r²SCAN+rVV10 shifted to the HSE06 gap run on ZrNa2Cs2Te4 (C222, No. 21) finished: computed absorption onset relative to the band gap = 0.23 eV, direct absorption edge (α = 10 μm⁻¹) = 2.91 eV, direct absorption coefficient at 589 nm = 0.00 per μm, limiting efficiency of a 0.5-micrometre-thick solar cell based on the direct absorption spectrum = 9.0 %